Computed values

According to optB88-vdW, Heusler TaRu$_2$Al (remark: doubtful) has a density of states within about 0.2 eV of the Fermi level of 0.031 states/eV per atom.

According to r2SCAN, intermetallic RhCu$_2$Al$_6$ (space group C2/m, #12) (at 10 GPa) (remark: doubtful) has a density of states within about 0.2 eV of the Fermi level of 0.253 states/eV per atom.

According to PBEsol, CoPtAl (space group F-43m) has a density of states within about 0.2 eV of the Fermi level of 1.301 states/eV per atom, a mean Fermi velocity of 2.224 10⁵ m/s, a spin polarisation near the Fermi level of -70.30 %, a largest spin moment on one atom of 1.658 μB, a Drude plasma energy (mean over directions) of 5.108 eV and a resistivity times mean free path, ρλ (mean over directions) of 9.674 10⁻¹⁶ Ω m².

According to PBE, GaAl6 (space group C2/m) (remark: doubtful: the k-mesh, or the interpolation on it, may be too coarse) has a density of states within about 0.2 eV of the Fermi level of 0.391 states/eV per atom.

At the r2SCAN level, NbSiC$_2$ (space group P3m1, #156) (+2% biaxial strain in the (0001) plane, other dimensions held) shows a density of states within about 0.2 eV of the Fermi level of 0.301 states/eV per atom, an energy relative to the unstrained cell of 13.37 meV/atom and a mean in-plane stress, positive in tension of 8.572 GPa.

According to PBEsol, rocksalt indium(II) telluride has a density of states within about 0.2 eV of the Fermi level of 0.451 states/eV per atom and a mean Fermi velocity of 10.26 10⁵ m/s.

At the PBE level, beta1-divanadium hydride (+1% biaxial strain in the (001) plane) shows a density of states within about 0.2 eV of the Fermi level of 0.728 states/eV per atom, a mean Fermi velocity of 3.360 10⁵ m/s, an energy relative to the unstrained cell of 1.610 meV/atom and a mean in-plane stress, positive in tension of 2.743 GPa.

According to PBE, intermetallic YTiFe$_2$Co$_2$ (space group Imm2, #44) (remark: doubtful) has a density of states within about 0.2 eV of the Fermi level of 1.005 states/eV per atom, a spin polarisation near the Fermi level of -45.20 % and a largest spin moment on one atom of 2.096 μB.

According to PBE, intermetallic PdAuAgIn (space group F$\bar{4}$3m, #216) (+0.75% biaxial strain in the (111) plane) has a density of states within about 0.2 eV of the Fermi level of 0.309 states/eV per atom and a mean Fermi velocity of 11.94 10⁵ m/s.

According to PBEsol, NiSi2 (space group Fm-3m) (+3.6% uniaxial strain along [001]) has a density of states within about 0.2 eV of the Fermi level of 0.295 states/eV per atom, a mean Fermi velocity of 6.638 10⁵ m/s, an energy relative to the unstrained cell of 4.435 meV/atom and a uniaxial stress, positive in tension of 3.217 GPa.

According to r2SCAN, HfZr$_3$C$_3$N (space group R3m, #160) (+2.4% biaxial strain in the (0001) plane) has a density of states within about 0.2 eV of the Fermi level of 0.144 states/eV per atom, an energy relative to the unstrained cell of 23.49 meV/atom and a mean in-plane stress, positive in tension of 12.12 GPa.

According to SCAN, hcp elemental cadmium (at 8 GPa) (remark: doubtful: the cell isn't fully relaxed) has a density of states within about 0.2 eV of the Fermi level of 0.179 states/eV per atom and a mean Fermi velocity of 15.37 10⁵ m/s.

According to r2SCAN, Ti2V2Si3Ge (space group Pm) (+2% uniaxial strain along [010]) has a density of states within about 0.2 eV of the Fermi level of 0.648 states/eV per atom, an energy relative to the unstrained cell of 3.345 meV/atom and a uniaxial stress, positive in tension of 3.712 GPa.

According to PBEsol, intermetallic Pt$_3$Al$_4$ (space group C2/m, #12) has a density of states within about 0.2 eV of the Fermi level of 0.370 states/eV per atom.

According to LDA, Sb$_2$POCl (space group P4/nmm, #129) has a density of states within about 0.2 eV of the Fermi level of 0.168 states/eV per atom.

At the AM05 level, LaIr$_3$Ge$_2$ (lanthanum iridium germanide) (space group P6/mmm, #191) (+1.5% uniaxial strain along [1-100]) shows a density of states within about 0.2 eV of the Fermi level of 0.329 states/eV per atom, an energy relative to the unstrained cell of 3.356 meV/atom and a uniaxial stress, positive in tension of 4.042 GPa.

According to PBE, Li$_2$TaTe$_2$ (lithium tantalum telluride) (space group P$\bar{4}$m2, #115) (on the lattice of Li2VTe2) has a density of states within about 0.2 eV of the Fermi level of 1.245 states/eV per atom.

According to r2SCAN+rVV10, HfMoSeTe$_3$ (space group P3m1, #156) (+2% biaxial strain in the (0001) plane, other dimensions held) has a density of states within about 0.2 eV of the Fermi level of 0.184 states/eV per atom.

According to r2SCAN, CoAu3AgCd3 (space group P4mm) has a density of states within about 0.2 eV of the Fermi level of 0.293 states/eV per atom, a spin polarisation near the Fermi level of -8.19 % and a largest spin moment on one atom of 1.973 μB.

At the revTPSS level, W3Ru2Al3 (space group Pmm2) (on the lattice of Ti3Ru2Al3) shows a density of states within about 0.2 eV of the Fermi level of 0.444 states/eV per atom.

According to LDA, AlCu (space group P4/mmm) has a density of states within about 0.2 eV of the Fermi level of 0.292 states/eV per atom and a mean Fermi velocity of 9.219 10⁵ m/s.

According to PBEsol, Ba2MnMoSe6 (space group I4/m) (remark: not the ground state; doubtful: the average over energy may be far from the value at the Fermi level itself, and can even change the other way) has a density of states within about 0.2 eV of the Fermi level of 0.463 states/eV per atom.

According to LDA, SbVS$_4$ (space group P3m1, #156) has a density of states within about 0.2 eV of the Fermi level of 0.526 states/eV per atom, a spin polarisation near the Fermi level of 38.23 % and a largest spin moment on one atom of 1.024 μB.

At the PBE+SOC level, CsCl-type MgAu shows a density of states within about 0.2 eV of the Fermi level of 0.270 states/eV per atom and a mean Fermi velocity of 12.72 10⁵ m/s.